First-principles data

| crystal | symmetry | system | method | remark | result |
|---|---|---|---|---|---|
| TiSi2 | Fddd | Be interstitial | r2SCAN | not checked against measurements | solution energy (against bulk Be) 0.90 eV |
| AlTi2C | P63/mmc | Pd substitutional on Al | PBEsol on r2SCAN geometries | not checked against measurements | solution energy (against bulk Pd and bulk Al) 0.51 eV |
| an extra In atom in amorphous Ta39Al14N47 | - | relaxed from the largest voids, mean over sites | r2SCAN | not checked against measurements; a learned potential made the glass | solution energy (against bulk In) 2.88 eV |
| AlTa2C | P63/mmc | Ag interstitial | PBEsol on r2SCAN geometries | not checked against measurements | solution energy (against bulk Ag) 2.06 eV |